DFT results

[DFT (r2SCAN)] Be3Al4O9 (P-1), (011) surface: surface energy = 1.6 J/m²
[DFT (r2SCAN)] Li3V(SO4)3 (P-1): density = 2.69 g/cm³, energy above competing phases = 34 meV/atom, cohesive energy = 4.66 eV/atom
[hybrid DFT (HSE06)] Y2AlSiSe4 (P-3m1): theoretical least direct gap = 1.72 eV, density = 4.00 g/cm³
[DFT (r2SCAN)] Cs3 In1 O6 (R32), (112̄6) slab: surface energy = 0.3 J/m²
[DFT (r2SCAN)] CaLa2Ga6 (P6/mmm), (0001) surface: surface energy = 1.3 J/m²
[r²SCAN+D4] W12Po2Se11S11 (P3): density = 8.72 g/cm³, energy above competing phases = 44 meV/atom
[DFT (r2SCAN)] InO (I4/mmm): density = 5.97 g/cm³, energy above competing phases = -5 meV/atom, cohesive energy = 4.17 eV/atom
[r²SCAN+rVV10] Na3 O1 Sb1 (Pnnm): theoretical band gap = 1.2 eV
[hybrid DFT (HSE06)] ordered TbGa₀.₅Al₀.₅O₃ (P2₁/c): electronic permittivity = 3.89, lowest optical vibration at Γ = 96 cm⁻¹, highest vibration at Γ, with the longitudinal shift = 718 cm⁻¹
[DFT (r2SCAN)] Ir3 Si4 (Pnma), (110) slab: work function = 4.9 eV
[DFT (r2SCAN)] C1 N2 Tc7 (P6̄m2): net moment = 0.0 μB per atom
[DFT (r2SCAN)] ζ-Ta4C3 (R-3m): volume = 12 Å³ per atom
[DFT (r2SCAN)] Be3 H9 La1 (P1): density = 2.40 g/cm³, energy above competing phases = 35 meV/atom, cohesive energy = 3.04 eV/atom
[r²SCAN+rVV10] Cd1 Hf1 O8 Rb4 Y2 (Cmce): volume = 16 Å³ per atom
[vdW-DF3-opt2] P2 S39 Se40 Si39 (P1): energy of formation = -0.5 eV per atom
[DFT (r2SCAN)] Co1 Si1 W1 (Ama2): volume = 12 Å³ per atom
[RPBE] Co2 Ge1 Zn1 (Fm3̄m), (110) slab, slab: large: adsorption energy of H by RPBE = -0.54 eV, adsorption energy of S by RPBE = -1.47 eV, adsorption energy of H less that of S by RPBE = 0.93 eV
[DFT (r2SCAN)] Nb3 O20 Ru7 (Cmm2): density = 6.61 g/cm³, cohesive energy = 5.73 eV/atom, states at Fermi level = 0.269 per eV per atom
[DFT (r2SCAN)] Cd3 O5 Si1 (P4/nmm), (100) slab: surface energy = 1.1 J/m²
[DFT (r2SCAN)] N5 Ti4 V1 (C2/m): volume = 9 Å³ per atom
[hybrid DFT (HSE06)] Al3 Cu1 La4 O12 (R3̄c): theoretical band gap = 2.6 eV
[HSE06 with spin-orbit coupling] Be3 Te4 Zn1 (P6₃mc): theoretical band gap = 2.2 eV
[DFT (r2SCAN)] Ca12 Na1 Sb1 Sn4 Te18 (P4mm): net moment = 0.0 μB per atom
[r²SCAN+rVV10] H2 O4 Te1 (P2₁/c): net moment = 0.0 μB per atom
[DFT (r2SCAN)] Bi3 Cu1 O16 Te1 W3 (P1): theoretical band gap = 0.5 eV
[r²SCAN+U] Ge3 Mg3 O12 V2 (I2₁2₁2₁): density = 4.64 g/cm³, energy above competing phases = 21 meV/atom
[hybrid DFT (HSE06)] ordered ZnSn₀.₅Si₀.₅As₂ (I4̄): theoretical least direct gap = 1.44 eV, theoretical band gap with spin-orbit coupling = 1.33 eV
[r²SCAN+rVV10] Cs2AgUBr6 (I4/m): energy of formation = -1.6 eV per atom
[DFT-PBEsol] Zr8Ge8Sb2AsTe5 (Cmm2): bulk modulus = 104 GPa
[DFT (r2SCAN)] Hf2 Pb1 (P6₃/mmc): density = 14.08 g/cm³, energy above competing phases = 76 meV/atom, cohesive energy = 5.23 eV/atom, states at Fermi level = 0.39 per eV per atom
[DFT (r2SCAN)] Al1 P1 Se1 Zn1 (Pmn2₁): bulk modulus = 77 GPa
[DFT (r2SCAN)] Al1 Na1 S2 (I4̄2d): density-of-states mass of the electrons = 0.31 mₑ, density-of-states mass of the holes = 2.42 mₑ, electrons' least distance to the next band, among the states near their edge = 0.19 eV, electron mass in the lightest direction = 0.31 mₑ, electron mass in the heaviest direction = 0.32 mₑ, distance from the electrons' edge to the other spin's = 0.00 eV